O vacancy with added N near the amorphous SiO2/amorphous InGaZnO4 interface (model 2), 0.5 Å into the amorphous SiO2 from interface 2
functional: HISS
remark: one site in one model; a metastable level in HSE06; includes a wider rearrangement of the stack; the same calculation in HSE06 missed its lab check
transition level above valence band of amorphous InGaZnO4 (+2/+1): 2.88 eV